Simulation summary

V₂WMo [Fm3̄m], under 6 GPa | HSEsol | density of states N(E) averaged over approximately EF ± 0.2 eV: 0.560 states/eV per atom | average electron speed at the Fermi level: 7.739 10⁵ m/s
NaAg₄Br₅ [I4/mmm], (001) biaxial strain, ε = +0.8% | MACE-MPA-0 (machine-learned potential) | V/N: 25.7 Å3/atom
HfTi₄VN₆ [P4/mmm] | r2SCAN | mass per unit volume: 7.144 g/cm3 | mean nearest-neighbour (NN) spacing: 2.081 Å | unit-cell edge length a: 3.026 Å | lattice parameter c: 12.81 Å | mean V-site bond distance (CN = 6): 2.116 Å
Sr₉Te₂Se [C2/m] | r2SCAN | mean distance between the Sr site and its first-shell neighbors: 4.046 Å
MgZn₃Te₄ [P4̄3m] | r2SCAN | V/N: 29.9 Å3/atom
SnF₄ [I4₁md] | HSEsol+SOC | computed Eg^dir: 5.302 eV
Ba₂Sc₂O₅ [C2/m] | PBEsol | computed bandgap: 3.64 eV
PtTeF2 [P21/m] | evGW@r2SCAN | computed Eg^dir: 2.463 eV